Simulation summary

| formula | system | method | remark | result |
|---|---|---|---|---|
| amorphous indium gallium zinc oxide with an atomic ratio of In:Ga:Zn = 1:4:1 | O atom (bonded to 2 Ga at 1.82 to 1.85 Å), defect-free, quenched sample 6 | r2SCAN | such values missed their lab check; a learned potential made the glass; the sign means little, as η is near 1 | ¹⁷O C_Q -4.80 MHz; quadrupole asymmetry parameter η 0.97 |
| non-crystalline In-Zn oxide of metal composition In:Zn = 1:3 | O atom (bonded to 4 Zn; 3.04 Å from the defect) at interstitial H (charge -1; as H on metal; nearest metals Zn at 1.6 Å, Zn at 1.9 Å, In at 2.2 Å, Zn at 3.0 Å and Zn at 3.1 Å) | HSE06 on r²SCAN geometries | such values missed their lab check; a learned potential made the glass; usually not the lowest form at this charge | ¹⁷O C_Q 2.32 MHz |
| non-crystalline In-Ga oxide of metal composition In:Ga = 1:5 | O atom (bonded to 3 Ga; 3.04 Å from the defect) at interstitial H (charge -1; as a hydroxyl; nearest metals Ga at 2.2 Å, In at 2.6 Å, Ga at 2.8 Å, Ga at 2.8 Å and Ga at 3.1 Å) | r2SCAN | such values missed their lab check; a learned potential made the glass; metals trap two of the electrons, and in HSE06 such forms are almost never as stable as charge +1; includes a lasting rearrangement of the glass | ¹⁷O C_Q 4.66 MHz; quadrupole asymmetry parameter η 0.57 |
| non-crystalline In-Ga oxide of metal composition In:Ga = 1:2 | O atom (bonded to 1 In and 2 Ga; 2.70 Å from the defect) at an O vacancy with two H 3.5 and 4.1 Å away (charge 0; as two H on metals; the missing O was bonded to 1 In and 2 Ga; the metals nearest to the vacant site are Ga at 2.0 Å, In at 2.0 Å, Ga at 2.3 Å, In at 3.0 Å and In at 3.5 Å) | HSE06 on r²SCAN geometries | such values missed their lab check; a learned potential made the glass | ¹⁷O C_Q 6.86 MHz |
| a-InGaZnO4 cooled at a rate of 3 × 10¹² K/s | O atom (bonded to 2 Ga and 1 Zn; 2.50 Å from the defect) at an O vacancy holding one H (charge -1; as H on metal; the missing O was bonded to 3 Ga; nearest metals Ga at 1.7 Å, Ga at 2.0 Å, Ga at 2.2 Å, Ga at 3.0 Å and Zn at 3.3 Å) | LAK on r²SCAN geometries | such values missed their lab check; a learned potential made the glass; metals trap two of the electrons, and in HSE06 such forms are almost never as stable as charge +1 | ¹⁷O C_Q 4.59 MHz |
| amorphous In-Ga-Zn oxide (In:Ga:Zn = 3:1:1) | O atom (bonded to 1 In and 3 Zn; 3.20 Å from the defect) at an O vacancy (charge 0; the missing O was bonded to 2 In and 2 Zn; nearest metals Zn at 1.6 Å, Zn at 1.8 Å, In at 1.8 Å, In at 2.5 Å and Zn at 3.7 Å) | HSE06 on r²SCAN geometries | such values missed their lab check; a learned potential made the glass | ¹⁷O C_Q -1.29 MHz |
| non-crystalline Ga-Zn oxide of metal composition Ga:Zn = 1:2 | O atom (bonded to 2 Ga and 1 Zn; to 2 Ga and 2 Zn without the defect; 2.55 Å from the defect) at interstitial H (charge +1; as a hydroxyl; nearest metals Ga at 2.5 Å, Zn at 2.6 Å, Zn at 2.7 Å, Ga at 2.8 Å and Zn at 3.0 Å) | LAK on r²SCAN geometries | such values missed their lab check; a learned potential made the glass; includes a lasting rearrangement of the glass | ¹⁷O C_Q 3.36 MHz |
| amorphous indium gallium zinc oxide with an atomic ratio of In:Ga:Zn = 3:2:1 | O atom (of a hydroxyl; neighbours Ga at 1.90 Å (which has 4 O), Zn at 2.00 Å (5 O); H at 1.000 Å; 1.0 Å from the defect) at interstitial H (charge +1; as a hydroxyl; nearest metals Ga at 2.2 Å, Ga at 2.4 Å, Zn at 2.5 Å, In at 3.0 Å and In at 3.0 Å) | LAK on r²SCAN geometries | such values missed their lab check; a learned potential made the glass | ¹⁷O C_Q 5.75 MHz; quadrupole asymmetry parameter η 0.62 |
| non-crystalline In-Zn oxide of metal composition In:Zn = 2:1 | O atom (bonded to 2 In and 2 Zn; 3.08 Å from the defect) at an O vacancy holding one H (charge -1; as H on metal; the missing O was bonded to 3 In and 1 Zn; nearest metals In at 1.8 Å, In at 2.3 Å, Zn at 2.7 Å, In at 3.7 Å and In at 3.8 Å) | LAK on r²SCAN geometries | such values missed their lab check; a learned potential made the glass; it may ionize in a larger cell; metals trap two of the electrons, and in HSE06 such forms are almost never as stable as charge +1 | ¹⁷O C_Q 3.42 MHz |
| amorphous Ga-Zn oxide (Ga:Zn = 1:1) | O atom (bonded to 2 Ga and 2 Zn; 3.92 Å from the defect) at interstitial H (charge -1; as a hydroxyl; nearest metals Zn at 2.4 Å, Zn at 2.4 Å, Zn at 2.6 Å, Zn at 2.7 Å and Zn at 3.2 Å) | HSE06 on r²SCAN geometries | such values missed their lab check; a learned potential made the glass; metals trap two of the electrons; includes a lasting rearrangement of the glass | ¹⁷O C_Q -2.57 MHz |
| non-crystalline In-Ga oxide of metal composition In:Ga = 3:1 | O atom (bonded to 2 In and 1 Ga at 1.81 to 2.18 Å), defect-free, quenched sample 8 | HSE06 on r²SCAN geometries | such values missed their lab check; a learned potential made the glass | ¹⁷O C_Q 3.15 MHz |
| non-crystalline Ga-Zn oxide of metal composition Ga:Zn = 2:1 | O atom (bonded to 3 Ga; 3.14 Å from the defect) at interstitial H (charge +1; as a hydroxyl; nearest metals Ga at 2.3 Å, Zn at 2.4 Å, Ga at 2.5 Å, Ga at 2.5 Å and Zn at 2.6 Å) | r2SCAN | such values missed their lab check; a learned potential made the glass | ¹⁷O C_Q 5.49 MHz; quadrupole asymmetry parameter η 0.27 |